[GGA-PBEsol] Mg2Ru2O8ClF (space group #8) (remark: doubtful: the cell and its end members may not have kept one structure): mixing energy relative to MgRuO4F and MgRuO4Cl in the C2/m structure = 1.564 meV per atom